Simulation summary

Crystal & Symmetry & Case & Functional & Remark & Result \\
\hline
HfSeTe & P$\bar{3}$m1 & - & r2SCAN+rVV10 & - & lowest zone-centre optic mode frequency (negative when imaginary) 20.43 1/cm \\
W$_4$Si$_3$Ge & C2/m & - & r2SCAN+rVV10 & doubtful: it includes the strain energy of another functional's geometry & ΔE$_f$ 0.15 eV atom⁻¹ \\
NaSr2O6I & R-3 & - & DFT-PBEsol & - & static k value 13.3 \\
GaAlN$_2$ & Pmn2$_1$ & - & PBEsol+D3(BJ) & - & calculated minimum direct energy gap 3.018 eV \\
Cs2KRhH6 & Fm-3m & - & DFT-PBEsol & - & bulk modulus K 24 GPa \\
MoAs & Cmcm & - & mBEEF & - & average DOS within approximately ±0.2 eV of the Fermi level 0.843 states/eV per atom; mean Fermi velocity ⟨v$_F$⟩ 4.242 10⁵ m/s \\
Ga$_5$AlN$_2$P$_4$ & P3m1 & - & PET-OMat-S+D3(BJ) (machine-learned potential) & - & lowest zone-centre optic mode frequency (negative when imaginary) 48.28 1/cm \\
Zn$_4$SeS$_2$Te & I$\bar{4}$ & +1% biaxial strain parallel to (100) & DFT-r2SCAN & - & static k value 9.7 \\